Calculations on monoclinic Ce$_{4}$OsIr intermetallic (C2/c, No. 15) with r²SCAN+rVV10 yield a formation enthalpy of -0.35 eV atom⁻¹. With r²SCAN+rVV10, we obtain for rhombohedral Zn$_{3}$Al$_{2}$Te$_{6}$ (zinc aluminum telluride) (R3, No. 146) a G of 22 GPa and an E of 55 GPa. With r²SCAN+rVV10, we obtain for tetragonal La$_{16}$Pd$_{15}$SnSb$_{32}$ (lanthanum palladium tin antimonide) (I-42m, No. 121) a bulk modulus B$_{0}$ of 72 GPa. Calculations on orthorhombic NbGaGe (niobium gallium germanide) (Cmcm, No. 63) with r²SCAN, with faces that a learned potential relaxed and DFT didn't yield an E$_{f}$ (5 nm NP, from slabs relaxed by MLIP, not DFT) of -0.133 eV atom⁻¹. Calculations on monoclinic MnBiO$_{3}$ (C2/c, No. 15) with r²SCAN+rVV10 yield a mass density of 8.62 g cm⁻³, a signed distance to the hull of all other phases (positive above) of 24 meV/atom and a cohesive energy of 4.66 eV atom⁻¹. As measured, MnBiO3 (perovskite) has a density of 8.43 g/cm³ (from unit-cell volume). With r²SCAN+rVV10, we obtain for the (51-2) surface of AgMgInSe3 (Cm) a surface energy σ of 0.52 J m-2. Calculations on monoclinic Ag$_{3}$TeS (P2$_{1}$/c, No. 14) with r²SCAN+rVV10 yield a G of 14 GPa and an E of 37 GPa. With r²SCAN+rVV10, we obtain for LaIn5 (Cmmm) a mean atomic volume of 26.2 A^3/atom. Calculations on tetragonal Hg$_{2}$AgBSe$_{4}$ (I-4, No. 82) with r²SCAN+rVV10 yield a relative area of the {001} form in the equilibrium morphology of 0.0 %. Calculations on SC16 GaAs (Pa-3) with r²SCAN+rVV10 yield a mass density of 5.77 g cm⁻³, a signed distance to the hull of all other phases (positive above) of 150 meV/atom, a cohesive energy of 3.34 eV atom⁻¹ and a density of states at the Fermi energy of 0.00 per eV per atom. In the lab, GaAs (F-43m) shows a density of 5.34 g/cm³ (single crystal) and a cohesive energy of 156 kcal/mol (four-coordinate structure). With r²SCAN+rVV10, we obtain for cubic HgPb$_{7}$ intermetallic (Fm-3m, No. 225) a formation enthalpy of 0.01 eV atom⁻¹. Calculations on the (10-11) face of rhombohedral Nb$_{3}$Mo$_{3}$AlSn intermetallic (R3, No. 146) with the study of adsorption in HSE06 (starting from r²SCAN's structures) yield a hybrid-DFT (HSE06) adsorption energy for *H of -1.12 eV, a hybrid-DFT (HSE06) adsorption energy for *N of -2.34 eV and an E$_{ads}$(H) − E$_{ads}$(N) (HSE06) of 1.22 eV.